Calculated properties

| crystal | symmetry | theory | result |
|---|---|---|---|
| W2Zn9Ga3 | P-3m1 | DFT-r2SCAN | C_abs/V of a small sphere in water (400–700 nm) 8.7 μm²/μm³; C_abs/V of a small sphere in water (700–1350 nm) 8.8 μm²/μm³ |
| Sc6PtCu2 | Immm | DFT-r2SCAN | average net Bader charge per Sc atom 1.15 e; average net Bader charge per Pt atom -3.23 e; average net Bader charge per Cu atom -1.83 e |
| Cs₃Tl₃CaCl₈ | R3̄m, No. 166 | r2SCAN+rVV10 | number of electrons in occupied 5p states per Cs atom 6.0; band center ε_5p − E_VBM of occupied Cs states -6.80 eV; number of electrons in occupied 6s states per Tl atom 1.9; band center ε_6s − E_VBM of occupied Tl states -2.90 eV; number of electrons in occupied 6p states per Tl atom 0.7; number of electrons in occupied 3p states per Cl atom 5.7 |
| Sr₂YZrAs₄ | P2/m, No. 10 | r2SCAN+rVV10 | ε′(633 nm) 4.3; imaginary part of the relative permittivity at 633 nm 9.3 |
| PdPtZn₃Sn₂ | P6₃/mmc, No. 194 | DFT-r2SCAN | width of the hyperbolic frequency range 0.00 eV; interband ε2 averaged over 800–2500 nm 30 |
| Ca₃CrN₄ | Pnma, No. 62 | DFT-r2SCAN | calculated density 3.50 g/cm³ |
| Y₃Zn₂Ge₄ | C2/m, No. 12 | DFT-r2SCAN | C_abs/V of a small sphere in water (400–700 nm) 12 μm²/μm³; C_abs/V of a small sphere in water (700–1350 nm) 4.6 μm²/μm³ |
| C8H8Br2O6 | P21/c | r2SCAN+rVV10 | H–O nearest-neighbor distance 0.97 Å; C–H nearest-neighbor distance 1.08 Å; C–O nearest-neighbor distance 1.23 Å; smallest carbon–carbon separation d_min 1.38 Å; C–Br nearest-neighbor distance 1.90 Å |